Relaxed structures from a DFT study of these cases:
- a 2-atom Mg cluster on Co(0001)
- a single Mg adatom on Co(0001)
- a 3-atom Mg cluster on Co(0001)
- a 4-atom Mg cluster on Co(0001)

They can include metastable forms and reference structures, such as a clean host or a free molecule. Learned potentials proposed many of the starting structures, and made any amorphous part.

A slab (Co64Mg4, net moment 111.3 μB), relaxed in RPBE with the first 32 atoms held:
68
Lattice="10.0624 0 0 5.0312 8.7143 0 0 0 25.014" pbc="T T F"
Co 0 0 2.042
Co 2.516 0 2.042
Co 5.031 0 2.042
Co 7.547 0 2.042
Co 1.258 2.179 2.042
Co 3.773 2.179 2.042
Co 6.289 2.179 2.042
Co 8.804 2.179 2.042
Co 2.516 4.357 2.042
Co 5.031 4.357 2.042
Co 7.547 4.357 2.042
Co 10.062 4.357 2.042
Co 3.773 6.536 2.042
Co 6.289 6.536 2.042
Co 8.804 6.536 2.042
Co 11.32 6.536 2.042
Co 2.516 1.452 4.087
Co 5.031 1.452 4.087
Co 7.547 1.452 4.087
Co 10.062 1.452 4.087
Co 3.773 3.631 4.087
Co 6.289 3.631 4.087
Co 8.804 3.631 4.087
Co 11.32 3.631 4.087
Co 5.031 5.81 4.087
Co 7.547 5.81 4.087
Co 10.062 5.81 4.087
Co 12.578 5.81 4.087
Co 6.289 7.988 4.087
Co 8.804 7.988 4.087
Co 11.32 7.988 4.087
Co 13.836 7.988 4.087
Co 0.01 0.013 6.147
Co 7.563 4.36 6.148
Co 2.517 0.006 6.197
Co 7.525 0.005 6.153
Co 1.264 2.176 6.177
Co 3.768 2.177 6.198
Co 6.283 2.157 6.152
Co 8.807 2.18 6.186
Co 2.525 4.362 6.185
Co 5.027 4.359 6.153
Co 10.063 4.363 6.177
Co 3.773 6.531 6.154
Co 6.303 6.544 6.17
Co 8.81 6.534 6.197
Co 11.316 6.532 6.198
Co 10.057 8.711 6.192
Co 6.318 3.592 8.057
Co 11.312 3.626 8.122
Co 5.04 5.815 8.115
Co 13.817 8.033 8.057
Co 2.516 1.457 8.2
Co 5.03 1.454 8.172
Co 7.544 1.451 8.152
Co 10.063 1.457 8.16
Co 3.815 3.623 8.18
Co 8.809 3.63 8.16
Co 7.535 5.756 8.163
Co 10.066 5.808 8.2
Co 12.591 5.849 8.181
Co 6.237 8.005 8.162
Co 8.797 7.984 8.169
Co 11.321 7.986 8.172
Mg 12.48 4.296 10.362
Mg 5.661 4.396 10.371
Mg 4.115 7.058 10.371
Mg 7.425 7.195 10.362

A slab (Co64Mg4, net moment 111.8 μB), relaxed in RPBE with the first 32 atoms held:
68
Lattice="10.0624 0 0 5.0312 8.7143 0 0 0 25.014" pbc="T T F"
Co 0 0 2.042
Co 2.516 0 2.042
Co 5.031 0 2.042
Co 7.547 0 2.042
Co 1.258 2.179 2.042
Co 3.773 2.179 2.042
Co 6.289 2.179 2.042
Co 8.804 2.179 2.042
Co 2.516 4.357 2.042
Co 5.031 4.357 2.042
Co 7.547 4.357 2.042
Co 10.062 4.357 2.042
Co 3.773 6.536 2.042
Co 6.289 6.536 2.042
Co 8.804 6.536 2.042
Co 11.32 6.536 2.042
Co 2.516 1.452 4.087
Co 5.031 1.452 4.087
Co 7.547 1.452 4.087
Co 10.062 1.452 4.087
Co 3.773 3.631 4.087
Co 6.289 3.631 4.087
Co 8.804 3.631 4.087
Co 11.32 3.631 4.087
Co 5.031 5.81 4.087
Co 7.547 5.81 4.087
Co 10.062 5.81 4.087
Co 12.578 5.81 4.087
Co 6.289 7.988 4.087
Co 8.804 7.988 4.087
Co 11.32 7.988 4.087
Co 13.836 7.988 4.087
Co 2.522 0.002 6.186
Co 5.032 0.004 6.187
Co 7.545 0.005 6.186
Co 1.27 2.186 6.164
Co 3.778 2.179 6.187
Co 6.289 2.178 6.187
Co 8.798 2.189 6.169
Co 2.513 4.346 6.169
Co 7.549 4.346 6.165
Co 5.031 4.354 6.186
Co 10.064 4.358 6.189
Co 3.785 6.543 6.154
Co 6.28 6.542 6.154
Co 8.819 6.539 6.17
Co 11.31 6.543 6.165
Co 5.034 8.703 6.154
Co 10.066 1.415 8.067
Co 5.032 1.453 8.139
Co 7.514 5.827 8.068
Co 12.611 5.832 8.068
Co 2.504 1.452 8.162
Co 7.567 1.46 8.168
Co 3.759 3.645 8.168
Co 6.296 3.644 8.162
Co 8.789 3.639 8.189
Co 11.324 3.613 8.189
Co 5.03 5.81 8.157
Co 10.079 5.821 8.19
Co 6.292 7.987 8.156
Co 8.803 7.969 8.168
Co 11.329 7.979 8.162
Co 13.838 7.991 8.157
Mg 9.947 2.426 10.375
Mg 11.801 5.214 10.375
Mg 8.452 5.422 10.375
Mg 10.067 4.357 12.753

A slab (Co64Mg4, net moment 111.8 μB), relaxed in RPBE with the first 32 atoms held:
68
Lattice="10.0624 0 0 5.0312 8.7143 0 0 0 25.014" pbc="T T F"
Co 0 0 2.042
Co 2.516 0 2.042
Co 5.031 0 2.042
Co 7.547 0 2.042
Co 1.258 2.179 2.042
Co 3.773 2.179 2.042
Co 6.289 2.179 2.042
Co 8.804 2.179 2.042
Co 2.516 4.357 2.042
Co 5.031 4.357 2.042
Co 7.547 4.357 2.042
Co 10.062 4.357 2.042
Co 3.773 6.536 2.042
Co 6.289 6.536 2.042
Co 8.804 6.536 2.042
Co 11.32 6.536 2.042
Co 2.516 1.452 4.087
Co 5.031 1.452 4.087
Co 7.547 1.452 4.087
Co 10.062 1.452 4.087
Co 3.773 3.631 4.087
Co 6.289 3.631 4.087
Co 8.804 3.631 4.087
Co 11.32 3.631 4.087
Co 5.031 5.81 4.087
Co 7.547 5.81 4.087
Co 10.062 5.81 4.087
Co 12.578 5.81 4.087
Co 6.289 7.988 4.087
Co 8.804 7.988 4.087
Co 11.32 7.988 4.087
Co 13.836 7.988 4.087
Co 0.001 0 6.191
Co 5.032 0.001 6.193
Co 3.785 2.188 6.16
Co 6.28 2.189 6.161
Co 8.815 2.186 6.175
Co 11.31 2.184 6.175
Co 10.065 4.346 6.175
Co 2.517 4.357 6.191
Co 5.034 4.358 6.197
Co 7.548 4.359 6.191
Co 3.774 6.536 6.198
Co 6.29 6.537 6.197
Co 8.793 6.541 6.161
Co 11.334 6.541 6.161
Co 7.545 8.701 6.161
Co 12.582 8.702 6.161
Co 2.553 1.433 8.064
Co 7.512 1.43 8.064
Co 5.031 5.81 8.149
Co 10.06 5.852 8.064
Co 5.033 1.452 8.159
Co 10.056 1.451 8.19
Co 3.762 3.621 8.17
Co 6.307 3.619 8.172
Co 8.808 3.639 8.191
Co 11.326 3.625 8.189
Co 7.563 5.805 8.17
Co 12.559 5.801 8.172
Co 6.291 8.009 8.172
Co 8.805 7.989 8.159
Co 11.32 7.987 8.16
Co 13.833 8.004 8.17
Mg 1.652 1.885 10.375
Mg 8.352 1.99 10.375
Mg 10.139 4.847 10.375
Mg 10.062 2.907 12.753

A slab (Co64Mg4, net moment 115.8 μB), relaxed in r2SCAN+rVV10 with the first 32 atoms held:
68
Lattice="9.8556 0 0 4.9278 8.5352 0 0 0 24.5" pbc="T T F"
Co 0 0 2
Co 2.464 0 2
Co 4.928 0 2
Co 7.392 0 2
Co 1.232 2.134 2
Co 3.695 2.134 2
Co 6.16 2.134 2
Co 8.623 2.134 2
Co 2.464 4.268 2
Co 4.928 4.268 2
Co 7.392 4.268 2
Co 9.855 4.268 2
Co 3.695 6.402 2
Co 6.16 6.402 2
Co 8.623 6.402 2
Co 11.087 6.402 2
Co 2.464 1.422 4.003
Co 4.928 1.422 4.003
Co 7.392 1.422 4.003
Co 9.855 1.422 4.003
Co 3.695 3.556 4.003
Co 6.16 3.556 4.003
Co 8.623 3.556 4.003
Co 11.087 3.556 4.003
Co 4.928 5.691 4.003
Co 7.392 5.691 4.003
Co 9.855 5.691 4.003
Co 12.32 5.691 4.003
Co 6.16 7.824 4.003
Co 8.623 7.824 4.003
Co 11.087 7.824 4.003
Co 13.552 7.824 4.003
Co 0.014 0.003 6.071
Co 4.926 0 6.07
Co 7.391 0.008 6.051
Co 1.228 2.12 6.07
Co 3.681 2.135 6.078
Co 6.167 2.129 6.051
Co 8.621 2.133 6.102
Co 2.478 4.276 6.05
Co 4.915 4.277 6.06
Co 7.401 4.28 6.069
Co 9.841 4.27 6.071
Co 3.697 6.388 6.062
Co 6.168 6.407 6.093
Co 8.623 6.407 6.102
Co 11.081 6.386 6.076
Co 7.396 8.531 6.102
Co 6.133 3.568 7.938
Co 11.123 3.576 7.932
Co 13.547 7.796 7.944
Co 4.913 1.465 7.991
Co 3.694 3.559 8.026
Co 4.932 5.693 8.021
Co 7.392 5.679 8.041
Co 12.32 5.687 8.027
Co 6.148 7.833 8.042
Co 8.645 7.836 8.046
Co 11.116 7.787 7.982
Co 2.455 1.434 8.051
Co 7.345 1.394 8.053
Co 9.862 1.422 8.063
Co 8.618 3.564 8.063
Co 9.86 5.675 8.055
Mg 5.408 0.26 10.19
Mg 8.653 0.386 10.228
Mg 7.096 3.027 10.227
Mg 10.217 3.09 10.187

A slab (Co64Mg4, net moment 117.3 μB), relaxed in r2SCAN+rVV10 with the first 32 atoms held:
68
Lattice="9.8556 0 0 4.9278 8.5352 0 0 0 24.5" pbc="T T F"
Co 0 0 2
Co 2.464 0 2
Co 4.928 0 2
Co 7.392 0 2
Co 1.232 2.134 2
Co 3.695 2.134 2
Co 6.16 2.134 2
Co 8.623 2.134 2
Co 2.464 4.268 2
Co 4.928 4.268 2
Co 7.392 4.268 2
Co 9.855 4.268 2
Co 3.695 6.402 2
Co 6.16 6.402 2
Co 8.623 6.402 2
Co 11.087 6.402 2
Co 2.464 1.422 4.003
Co 4.928 1.422 4.003
Co 7.392 1.422 4.003
Co 9.855 1.422 4.003
Co 3.695 3.556 4.003
Co 6.16 3.556 4.003
Co 8.623 3.556 4.003
Co 11.087 3.556 4.003
Co 4.928 5.691 4.003
Co 7.392 5.691 4.003
Co 9.855 5.691 4.003
Co 12.32 5.691 4.003
Co 6.16 7.824 4.003
Co 8.623 7.824 4.003
Co 11.087 7.824 4.003
Co 13.552 7.824 4.003
Co 2.467 0.002 6.087
Co 4.928 0.004 6.085
Co 7.39 0.002 6.087
Co 1.244 2.142 6.063
Co 3.699 2.133 6.085
Co 6.158 2.133 6.085
Co 8.614 2.142 6.063
Co 2.463 4.255 6.064
Co 4.929 4.265 6.087
Co 7.394 4.255 6.063
Co 9.856 4.268 6.094
Co 3.712 6.411 6.057
Co 6.144 6.411 6.057
Co 8.636 6.407 6.064
Co 11.076 6.408 6.063
Co 4.929 8.517 6.057
Co 9.856 1.385 7.919
Co 7.359 5.71 7.919
Co 12.354 5.71 7.919
Co 2.444 1.43 8.025
Co 4.928 1.423 7.997
Co 7.413 1.43 8.024
Co 3.681 3.571 8.024
Co 6.176 3.571 8.024
Co 4.928 5.683 8.038
Co 6.167 7.828 8.038
Co 8.62 7.803 8.025
Co 11.093 7.804 8.025
Co 13.546 7.828 8.038
Co 8.623 3.556 8.069
Co 11.089 3.556 8.069
Co 9.857 5.692 8.069
Mg 9.854 2.319 10.198
Mg 8.17 5.245 10.198
Mg 11.543 5.244 10.198
Mg 9.857 4.267 12.519
